Computed values

Q: What does r²SCAN give for MgNb5O8 (space group P4/m)?
A: The free-carrier plasma frequency is 2.41 eV, the Fermi velocity vF (rms) is 4.57 ×10⁵ m/s, the electrical resistivity times electron MFP is 40.4 ×10⁻¹⁶ Ω m², the ωp,min is 2.25 eV, the maximum Drude plasma frequency is 2.71 eV and the ρλ along the most favorable axis is 37.2 ×10⁻¹⁶ Ω m².